{"formula": "monoclinic HfO2", "sg": "P21/c", "case": "Cd on Hf's site, net spin 0 μB at charge 0 and 1 μB at charge -1", "xc": "HISS", "remark": "a lower electronic state was found; one charge is never the lowest (negative U); one vibration describes it poorly; the host also self-traps holes; such barriers missed their lab check, and real ones can be far lower", "hole capture barrier E_b (classical, CCD, initial charge state q = -1) [eV]": 0.33}